Computed values

Crystal  Symmetry  Case  Functional  Remark  Result
WVS2Se2  P3m1  neutral Se-on-W antisite, 24-atom cell, from the pure elements  vdW-DF-cx  doubtful: it includes the strain energy of another functional's geometry  E_f 5.36 eV
In1 O3 Sc1  P3m1  (11-20) surface, film 6.7 angstroms in thickness  PBEsol  -  ionisation energy 5.25 eV
Al2 Rh1 Ru1  P4/mmm  -  r2SCAN  -  lattice parameter along the a axis 4.205 Å; lattice parameter c 2.984 Å
Ge5C  I-4m2  -  PBEsol  -  calculated electronic band gap 0.00 eV
O4 Ti1 W1  Cmmm  -  vdW-DF-C09  -  calculated electronic band gap 0.00 eV
Sn4S5Te3  Pm  -  r2SCAN+rVV10  -  density of states N(E) averaged over approximately E_F ± 0.4 eV 0.253 states/eV per atom
Si3Ge5  P-43m  -  PBEsol  -  VRH shear modulus G 55.04 GPa; Young's modulus E in the Hill approximation 133.6 GPa; Hill-averaged Poisson ratio 0.213; hardness (Vickers, empirical estimate) 8.311 GPa; longitudinal wave speed c_L in a polycrystal 5.931 km s⁻¹; polycrystalline transverse sound velocity 3.580 km s⁻¹
Al2 Cu1 Ni1  P4/mmm  -  PBE  -  atomic volume 12.7 Å3/atom
Ir3Rh  I4/mmm  -  PBEsol  -  density of states N(E) averaged over approximately E_F ± 0.2 eV 0.996 states/eV per atom; ⟨v_F⟩ 5.612 10⁵ m/s
Al1 As5 In5 P1  Pm  -  PET-MAD-S 1.6 (machine-learned potential)  -  K_0 59 GPa
AlP  C2/m  -  PET-OMAD-S (machine-learned potential)  -  atomic volume 21.0 Å3/atom
Nb1 S3 Te1 W1  P3m1  P substituting for S (P_S) (site 1 of 3), 1 out of 12  PBEsol  doubtful  density of states N(E) averaged over approximately E_F ± 0.4 eV 0.502 states/eV per atom